Compound	Space group	System	Method	Remark	Work function Φ [eV]
AlCa2Si	-	(010) film, about 11 Å thick (on the ordered crystal's own axes), with Li for the outermost Ca	LDA	-	3.8
orthorhombic CuIn2La(110) slab	No. 63	8.3 Å film	HISS	-	4.1
TaW2Mo	-	(010) film, about 11 Å thick (on the ordered crystal's own axes)	LDA	-	5.0
tetragonal Al2AuTi3(110) slab	No. 123	8.0 Å film	r²SCAN	-	4.2
orthorhombic GePd3(010) slab	No. 62	3.9 Å film	SG4	-	4.4
cubic InPdPtY(110) slab	No. 216	7.1 Å film	r²SCAN	-	3.7
CGe2Mo2Y2	-	(100) film, about 9 Å thick (on the ordered crystal's own axes), with Cr for the outermost Mo	LDA	-	3.8
monoclinic Se3Sn3Te(100) slab	No. 11	8.8 Å film	r²SCAN	-	5.0
monoclinic AsSc5Se5(100) slab	No. 12	5.7 Å film	r²SCAN	-	3.8
SrZn	-	(001) film, about 12 Å thick, with Cd for the outermost Zn	HSE06	-	2.9
tetragonal AgGe2Hf(100) slab	No. 129	9.6 Å film	r2SCAN+SOC	-	4.5
tetragonal Au8Ni(001) slab	No. 139	6.0 Å film	PBEsol	doubtful	5.2
rhombohedral ordered In0.5Ga0.5As(11-20) slab	No. 166	5.8 Å film	PBEsol	-	4.3
hexagonal HfPdSi(10-10) slab	No. 189	18.9 Å film	r2SCAN+rVV10+SOC	-	4.3
RuRhPt2Al4	P4mm	(110) surface, 10.9 Å film	mBEEF	-	5.0
tetragonal MgPt2SnSr(100) slab	No. 119	4.3 Å film	TM	-	3.2